Computed values

r²SCAN predicts that an In atom (with a share of the trapped electrons; neighbours O at 2.15, 2.25, 2.31 and 2.47 Å; nearest metal In at 3.02 Å; 2.59 Å from the defect) at interstitial H (charge -1; as a hydroxyl; nearest metals Zn at 2.3 Å, In at 2.5 Å, In at 2.6 Å, In at 2.7 Å and In at 2.9 Å) in amorphous InGaZnO$_{4}$ cooled from the melt at 270 K/ps (remark: not checked against measurements; a learned potential made the glass; metals trap two of the electrons, and in HSE06 such forms are almost never as stable as charge +1; without the cell's charged background, about 0.2 eV higher per unit of positive charge; with the core hole its sign may differ) has an initial-state In 1s binding-energy shift (relative to its element's mean in the defect-free film) of 0.51 eV and an initial-state In 1s binding-energy shift (relative to the same atom without the defect) of 0.03 eV.